Calculated properties

HSE06 (relaxed in HSE06) gives interstitial O in amorphous In-Ga oxide (In:Ga = 1:5) (remark: a learned potential made the glass; not checked against measurements, and a related check on crystals missed) a standard deviation of the (0/-2) charge transition level over sites of 0.19 eV.
DD-PBE0 gives V_O defect in amorphous In-Ga-Zn oxide, In/Ga/Zn = 4/1/1 (remark: a learned potential made the glass; not checked against measurements; some of its traps are shallow in r2SCAN, and may ionise in a larger cell; leaves out sites that trap nothing; at some sites another trap is over 1 eV lower) a standard deviation among sites of the charge-state transition level (+2/0), after any energetically downhill hop in either charge state of 0.27 eV.
HISS gives hydrogen interstitial defect in a-Sn-Zn-O, Sn/Zn = 1/1 (remark: a learned potential made the glass; not checked against measurements; some of its traps are shallow in r2SCAN, and may ionise in a larger cell) a standard deviation of the (+1/-1) charge transition level over sites of 0.32 eV and a standard deviation among sites of the charge-state transition level (+1/-1), after any energetically downhill hop in either charge state of 0.30 eV.
r2SCAN predicts that N on O's site in amorphous Ga-Zn oxide (Ga:Zn = 1:2) (remark: a learned potential made the glass; not checked against measurements, and a related check on crystals missed) has a standard deviation of the (+1/-1) charge transition level over sites of 0.25 eV and an intersite standard deviation of the height of the (+1/-1) level above the top of the valence band of 0.28 eV.
r2SCAN predicts that O interstitial in amorphous InGaZnO$_{4}$ (cooling rate 3 K/ps) (remark: a learned potential made the glass; not checked against measurements, and a related check on crystals missed) has a standard deviation of the (0/-2) charge transition level over sites of 0.19 eV and an intersite standard deviation of the height of the (0/-2) level above the top of the valence band of 0.18 eV.
HISS gives one F atom replacing one O atom in amorphous In-Ga-Zn oxide (In:Ga:Zn atomic ratio 5:1:3) (remark: a learned potential made the glass; not checked against measurements; some sites trap no further electrons; some of its traps are shallow in r2SCAN, and may ionise in a larger cell) a standard deviation of the (+1/-1) charge transition level over sites of 0.29 eV.